crystal & case & functional & remark & shortest distance from O to the nearest O [Å] & shortest distance from O to the nearest N [Å] & shortest distance from O to the nearest Ti [Å] & shortest distance from N to the nearest N [Å] & shortest distance from N to the nearest Ti [Å] & shortest distance from Ti to the nearest Ti [Å] \\
\hline
Ti72N18O10 in the amorphous state & melt-quenched & GGA-PBEsol & a learned potential made the glass & 2.39 & 2.46 & 1.88 & 2.65 & 1.90 & 2.37 \\